DFT results

r²SCANh run on Ga15Sn8IrO40 (space group Pm) finished: theoretical band gap Eg = 1.54 eV
DFT-HSE06 run on Sr7GdAg8SiO4(AsO4)7 (space group Cm) finished: theoretical band gap Eg = 3.22 eV
DFT-r2SCAN run on monoclinic Co3Pt (space group P2/m, #10) finished: largest atom-resolved magnetic moment = 2.13 μB, volume magnetization μ0M = 1.49 T, Fermi-level spin polarization magnitude = 71 %, FM stabilisation energy against the most favourable competing order = 27.3 meV per magnetic atom; vs experiment: Co3Pt (hexagonal, P63/mmc): saturation magnetisation = 1.382 T
r²SCAN+rVV10 run on tetragonal Al2CuN4V (space group I-42m, #121) finished: theoretical band gap Eg = 1.07 eV
r²SCAN+rVV10 run on monoclinic CsHf2Sc5Te12 (space group C2/m, #12) finished: density ρ = 5.33 g cm⁻³, decomposition energy (negative if stable) = 31 meV per atom, atomization energy per atom = 4.57 eV per atom
DFT-r2SCAN run on monoclinic C3TaWZr (space group C2/m, #12) finished: magnetic moment per atom = 0.00 μB per atom
DFT-r2SCAN run on AgCuHgSnS4 (space group I-4), neutral Ag vacancy finished: vacancy-induced change in total magnetic moment = 0.00 μB
DFT-r2SCAN run on tetragonal CoFe3 (space group P4/mmm, #123) finished: bulk modulus B0 = 198 GPa
DFT-r2SCAN run on orthorhombic B4BeW4 (space group Cmcm, #63) finished: decomposition energy (negative if stable) = 52 meV per atom
DFT-r2SCAN run on tetragonal BFe5Ge2 (space group I4/mcm, #140) finished: formation energy per atom = -0.02 eV per atom
DFT-r2SCAN run on monoclinic Ni3Zn9Zr (space group C2/m, #12), (11-1)-oriented surface, spin polarisation off finished: surface formation energy = 1.56 J m⁻²
DFT-r2SCAN run on Mn6Si5 (space group Ibam) finished: magnetic moment per atom = 1.37 μB per atom
DFT-r2SCAN run on tetragonal Cu2O5Sc2Sr3Te2 (space group I4/mmm, #139) finished: magnetic moment per atom = 0.00 μB per atom
G0W0 with spin-orbit coupling run on rhombohedral Al2MgS2Te2 (space group R-3m, #166) finished: theoretical band gap Eg = 3.48 eV
DFT-r2SCAN run on hexagonal Au2Na3PtSn3 (space group P-62m, #189) finished: density ρ = 8.52 g cm⁻³, decomposition energy (negative if stable) = -7 meV per atom, atomization energy per atom = 3.26 eV per atom, electronic density of states at the Fermi level N(EF) = 0.32 per eV per atom
DFT-r2SCAN run on tetragonal PW3 (space group P4/nmm, #129) finished: density ρ = 16.16 g cm⁻³, atomization energy per atom = 6.93 eV per atom, electronic density of states at the Fermi level N(EF) = 0.417 per eV per atom